With PBEsol, we obtain for BaV2As2 (space group I4/mmm) an enthalpy of formation of -0.71 eV atom⁻¹. Calculations on Ca5Pd2Bi (space group No. 140) with r2SCAN yield a total magnetic moment per atom of 0.00 μB/atom. With r²SCAN+rVV10, we obtain for Rb2TiI6 (space group Fm-3m) a calculated density of 4.54 g/cm3, an energy above the convex hull of competing phases of -30 meV atom⁻¹ and an atomisation energy per atom of 2.96 eV atom⁻¹. With r2SCAN, we obtain for NdCu3Al2 (space group No. 65) a calculated density of 6.60 g/cm3, an energy above the convex hull of competing phases of -8 meV atom⁻¹ and a total density of states (TDOS) at E_F of 0.41 per eV per atom. Calculations on MoN on nitride planes Al·Al·Al·Al·Al·Ga on GaN at +0% strain, In in channel plane 2 with PBE (remark: planes in order from the GaN) yield a sheet carrier concentration of 21.2 10¹²/cm², a mean value of the barrier height of 1.50 eV, a minimum buckling height of the nitride planes of 0.58 Å, an electron gas depth of 3.78 Å and a sub-band separation of 0.825 eV. With r2SCAN, we obtain for HfGeTe (space group No. 129) a total magnetic moment per atom of 0.00 μB/atom. With r2SCAN, we obtain for NaSb(BO3)2 (space group R-3) a calculated density of 4.09 g/cm3, an energy above the convex hull of competing phases of -35 meV atom⁻¹ and an atomisation energy per atom of 5.48 eV atom⁻¹. With r2SCAN, we obtain for Hf2PdPt5 (space group P-62m) an enthalpy of formation of -1.09 eV atom⁻¹. Calculations on the C-terminated 3C-SiC(111) surface functionalized with a 1:1:1 CN/F/P monolayer at a strain of −1% with PBEsol (remark: counted from the hydrogen-terminated face) yield a surface stress increment of -4.34 N/m. In the lab, AlAs (zincblende, F-43m) shows an electronic permittivity of 8.16. With r2SCAN, we obtain for wurtzite aluminum arsenide an ε_∞ (r2SCAN) of 8.18. Calculations on CdTe containing 10^17.4 As atoms/cm³, grown at 560 °C and anion richness 0.2 (0 = anion-poor, 1 = anion-rich) with r²SCAN yield a log10 of the p-type carrier density in 1/cm³ of 17.32, a log10 of the compensating charge density in cm⁻³ of 12.54 and a supersaturation in energy terms of -0.619 eV. With r²SCAN (on a learned potential's structures, which DFT didn't relax again where its forces were small, with any size correction from that potential's own relaxations), we obtain for perovskite CsCaH3 (space group Pm-3m) (ion: H, by: vacancy, directions: 1) a hydrogen vacancy migration energy of 0.44 eV. With r²SCAN+rVV10, we obtain for NiPdO4 (space group No. 14) a calculated bandgap of 0.43 eV. With r²SCAN+D4, we obtain for NbO(AsO4) (space group No. 5) a volume of 12.5 Å3/atom. With the study of a defect (r²SCAN+rVV10, against HSE06's band edges), we obtain for the point defect H_i in AsPSe3 (space group No. 14) a defect formation energy E_f (E_F at midgap, most favorable chemical potentials) of 1.44 eV. Calculations on La2PBr2 (space group No. 164) with r²SCAN+rVV10 yield a total magnetic moment per atom of 0.00 μB/atom. With PET-MAD (on structures that it relaxed, not DFT), we obtain for a (1 1 1)-oriented NaAg2 surface (space group No. 227) an E_a(NH3(g) dissociative adsorption, MLIP//MLIP) of 0.69 eV and a ΔE‡(NH3* dissociation, MLIP//MLIP) of 1.26 eV. With r²SCAN+rVV10, we obtain for RaSeS (space group No. 12) a calculated density of 5.86 g/cm3, an energy above the convex hull of competing phases of 48 meV atom⁻¹ and an atomisation energy per atom of 4.02 eV atom⁻¹. Calculations on YCoGaGe2 (space group No. 107) with r2SCAN yield a calculated density of 6.95 g/cm3, an energy above the convex hull of competing phases of 43 meV atom⁻¹, an atomisation energy per atom of 4.38 eV atom⁻¹ and a total density of states (TDOS) at E_F of 0.29 per eV per atom. Calculations on HfSiAs (space group No. 129) with PBEsol yield a calculated density of 9.03 g/cm3 and a total density of states (TDOS) at E_F of 0.32 per eV per atom. With r²SCAN+rVV10, we obtain for Rh2TiTe4 (space group No. 12) a maximum local moment m_max of 1.05 μ_B, a saturation magnetisation μ_0M_s of 0.00 T, an absolute spin polarisation at the Fermi level of 0.0 % and a magnetic energy difference ΔE = E_other − E_FM (lowest-energy other order) of -13.2 meV per magnetic atom. Calculations on bismuth antimonide (space group No. 160) with r²SCAN+rVV10 yield a volume of 33.2 Å3/atom. With r2SCAN, we obtain for Zr2Pt2GaAs (space group No. 122) a total magnetic moment per atom of 0.00 μB/atom. With r2SCAN, we obtain for Cs2GaF5 (space group No. 123) a volume of 21.6 Å3/atom.